Calculated properties

compound, case, method, remark, result
Ru(0001) (clean surface), "reaction Ru(tmm)(CO)3 → C7H5O3Ru* + H* (by C-H scission; Ru(tmm)(CO)3 = tricarbonyl(trimethylenemethane)ruthenium) at a full inhibitor layer of acetone (bound by acetone → C3H5O* + ½ H2; 4.4 per nm²), less one molecule per cell,, 1.57 nm² cell", rev-vdW-DF2//r2SCAN+rVV10, "not checked against measurements; a lower path may exist; an unconfirmed saddle; the inhibitors move aside, over an unknown barrier", "ΔE_TS (vs. separated reactants) 0.21 eV; ΔE‡ (from the adsorbed state) 0.86 eV; ΔE_TS, inhibited minus uninhibited surface, each at its best site 3.24 eV"
bare Cu(100), "reaction Ru(EtCp)2 → C14H17Ru* + H* (by C-H scission; Ru(EtCp)2 = bis(ethylcyclopentadienyl)ruthenium) at a full inhibitor layer of butanethiol (bound by BuSH → C4H9S* + ½ H2; 5.9 per nm²), 1.01 nm² cell", optB88-vdW//r2SCAN+rVV10, "not checked against measurements; a surface atom is drawn up, over an unknown barrier; from a constrained structure, not a true saddle; its electronic state is in doubt", "ΔE_TS (vs. separated reactants) 3.38 eV; ΔE_TS, inhibited minus uninhibited surface, each at its best site 3.25 eV"
bare TiN(100), "reaction [C4H9S]* + Si2Cl6 → Cl* + [C4H9S]Si(SiCl3)Cl2 at a full inhibitor layer of butanethiol (bound by BuSH → C4H9S* + ½ H2; 5.6 per nm²), less one molecule per cell,, 1.78 nm² cell", r2SCAN+rVV10, not checked against measurements; the reference layer relaxed to a lower form, ΔE_TS (vs. separated reactants) 1.72 eV; ΔE‡ (from the adsorbed state) 2.15 eV
2×1 reconstruction of Si(100) with one OH and one H coadsorbed on each dimer and OH at the same end of every dimer in a row, "reaction O-[C3H9Si]* + MoCl5 → O-MoCl4* + [C3H9Si]Cl at a full inhibitor layer of (dimethylamino)trimethylsilane (bound by SiMe3(NMe2) + H* → SiC3H9* + C2H7N; 3.4 per nm²), 1.18 nm² cell", HSE06-D3(BJ)//r2SCAN+rVV10, "not checked against measurements; an electron may have moved between the precursor and the surface; from a constrained structure, not a true saddle", ΔE_TS (vs. separated reactants) 3.90 eV
W(110) (clean surface), "reaction AlCl3 → AlCl2* + Cl* at a full inhibitor layer of butanethiol (bound by BuSH → C4H9S* + ½ H2; 6.1 per nm²), less one molecule per cell,, 1.48 nm² cell", r2SCAN+rVV10, "not checked against measurements; the inhibitors move aside, over an unknown barrier; the reference layer relaxed to a lower form; the top may be a constrained point on the way into the layer", ΔE_TS (vs. separated reactants) 0.32 eV
a-SiO2 slab with 4.1 surface OH per nm², "reaction O-H* + RuCpEt(CO)2 → O-Ru(C5H5)(CO)2* + C2H6 (RuCpEt(CO)2 = dicarbonyl(cyclopentadienyl)(ethyl)ruthenium) at a full inhibitor layer of bis(dimethylamino)dimethylsilane (bound by SiMe2(NMe2)2 + H* → SiC4H12N* + C2H7N; 2.1 per nm²), 1.45 nm² cell", r2SCAN+rVV10, "not checked against measurements; a structure isn't fully relaxed; from a constrained structure, not a true saddle; one patch of a glass that a learned potential made; the slab has a lower form", "ΔE_TS (vs. separated reactants) 2.79 eV; ΔE‡ (from the adsorbed state) 3.57 eV; ΔE_TS, inhibited minus uninhibited surface, each at its best site 2.67 eV"
bare Ir(111), "reaction [C4H9S]* + MoO2Cl2 → Cl* + [C4H9S]MoO2Cl at a full inhibitor layer of butanethiol (bound by BuSH → C4H9S* + ½ H2; 5.7 per nm²), 1.59 nm² cell", optB88-vdW//r2SCAN+rVV10, "not checked against measurements; from a constrained structure, not a true saddle; the top may be a constrained point on the way into the layer", ΔE_TS (vs. separated reactants) 1.84 eV
"a-Si2N2O surface with 1.7 NH2 nm⁻², 3.4 OH nm⁻² and 3.4 NH nm⁻²", "reaction N-H* + Hf(NMe2)4 → N-Hf(NMe2)3* + HNMe2 (Hf(NMe2)4 = tetrakis(dimethylamido)hafnium) at a full inhibitor layer of (dimethylamino)trimethylsilane (bound by SiMe3(NMe2) + H* → SiC3H9* + C2H7N; 2.5 per nm²), less one molecule per cell,, 1.18 nm² cell", ωB97M-V//r2SCAN+rVV10, not checked against measurements; its edge-sharing tetrahedra may be unusually reactive; one patch of a glass that a learned potential made; the slab has a lower form, "ΔE_TS (vs. separated reactants) 0.31 eV; ΔE‡ (from the adsorbed state) 1.25 eV; ΔE_TS, inhibited minus uninhibited surface, each at its best site 1.39 eV; final-state energy with products adsorbed, relative to reactants at infinite separation -0.58 eV; reaction energy between isolated reactants and isolated products -0.69 eV"
0.50 ML O/Mo(110) in the (2×1) phase (3-fold hollow sites), "reaction Ru(EtCp)2 → C14H17Ru* + H* (by C-H scission, on the surface's metal atoms; Ru(EtCp)2 = bis(ethylcyclopentadienyl)ruthenium) at a full inhibitor layer of (dimethylamino)trimethylsilane (bound by SiMe3(NMe2) → SiC3H9* + C2H6N*; 1.1 per nm²), less one molecule per cell,, 1.82 nm² cell", r2SCAN+rVV10, not checked against measurements, "ΔE_TS (vs. separated reactants) -0.31 eV; ΔE‡ (from the adsorbed state) 0.81 eV; ΔE_TS, inhibited minus uninhibited surface, each at its best site 0.12 eV; final-state energy with products adsorbed, relative to reactants at infinite separation -1.15 eV"
wurtzite CoO(0001) with 5.7 bridging OH per nm² (a model of cobalt's native oxide), "reaction MoO2Cl2 → MoO2Cl2* (between the inhibitors) at a full inhibitor layer of 3-hexyne (bound by hexyne + H* → C6H11*; 2.8 per nm²), less one molecule per cell,, 1.40 nm² cell", optB88-vdW//r2SCAN+rVV10, "not checked against measurements; a lower path may exist; a surface atom is drawn up, over an unknown barrier; the reference layer relaxed to a lower form; the top may be a constrained point on the way into the layer; this method nearly closes the oxide's gap", ΔE_TS (vs. separated reactants) -0.27 eV; ΔE‡ (from the adsorbed state) 1.93 eV
amorphous MoO3 with 4.1 × 10¹⁴ OH/cm² (model of Mo native oxide), "reaction MoCl5 → MoCl4* + Cl* at a full inhibitor layer of (dimethylamino)trimethylsilane (bound by SiMe3(NMe2) + H* → SiC3H9* + C2H7N; 2.7 per nm²), less one molecule per cell,, 1.46 nm² cell", r2SCAN+rVV10, "not checked against measurements; a structure isn't fully relaxed; a surface atom is drawn up, over an unknown barrier; from a constrained structure, not a true saddle; one patch of a glass that a learned potential made", "ΔE_TS (vs. separated reactants) 0.11 eV; ΔE‡ (from the adsorbed state) 1.30 eV; ΔE_TS, inhibited minus uninhibited surface, each at its best site 0.88 eV"
Pt(111) (clean surface), "reaction MoO2Cl2 → MoO2Cl* + Cl* at a full inhibitor layer of butylphosphonic acid (bound by BuPO3H2 → PC4H10O3* + ½ H2; 4.8 per nm²), 1.67 nm² cell", rev-vdW-DF2//r2SCAN+rVV10, "not checked against measurements; from a constrained structure, not a true saddle; the top may be a constrained point on the way into the layer", "ΔE_TS (vs. separated reactants) 1.12 eV; ΔE_TS, inhibited minus uninhibited surface, each at its best site 2.21 eV"
"disordered RuO2 layer on Ru(0001), with 3.8 OH per nm² (a model of ruthenium's native oxide)", "reaction O-H* + MoO2Br2 → O-MoOBr2(OH)*, 1.57 nm² cell", RPBE//r2SCAN+rVV10, r2SCAN+rVV10 missed its lab check on barriers; a structure isn't fully relaxed; its electronic state is in doubt; one patch of a glass that a learned potential made; other bonds change too, ΔE_TS (vs. separated reactants) 1.38 eV
a-HfO2 slab with 6.7 surface OH per nm², "reaction O-[C6H11]* + MoO2Cl2 → O-MoOCl2(O[C6H11])* at a full inhibitor layer of 3-hexyne (bound by hexyne + H* → C6H11*; 2.5 per nm²), less one molecule per cell,, 1.19 nm² cell", optB88-vdW//r2SCAN+rVV10, "not checked against measurements; from a constrained structure, not a true saddle; one patch of a glass that a learned potential made", ΔE_TS (vs. separated reactants) 0.56 eV; ΔE‡ (from the adsorbed state) 1.60 eV
a-Si3N4 surface bearing 4.3 NH2 groups and 4.3 NH groups per nm², "reaction N-H* + HfCl4 → N-HfCl3* + HCl at a full inhibitor layer of pinacolborane (bound by HBpin + H* → BC6H12O2* + H2; 1.7 per nm²), 1.16 nm² cell", ωB97M-V//r2SCAN+rVV10, not checked against measurements; an unconfirmed saddle; its edge-sharing tetrahedra may be unusually reactive; one patch of a glass that a learned potential made; the slab has a lower form, "ΔE_TS (vs. separated reactants) -0.45 eV; ΔE‡ (from the adsorbed state) 1.49 eV; ΔE_TS, inhibited minus uninhibited surface, each at its best site 0.88 eV"
clean (111) face of CoSi2 exposing a Si-Co-Si triple layer, "reaction [C6H5N]H* + Hf(NMe2)4 → [C6H5N]Hf(NMe2)3* + HNMe2 (Hf(NMe2)4 = tetrakis(dimethylamido)hafnium) at a full inhibitor layer of aniline (bound by aniline → C6H6N* + H*; 3.6 per nm²), 1.10 nm² cell", rev-vdW-DF2//r2SCAN+rVV10, "not checked against measurements; from a constrained structure, not a true saddle", ΔE_TS (vs. separated reactants) 4.99 eV; ΔE‡ (from the adsorbed state) 5.63 eV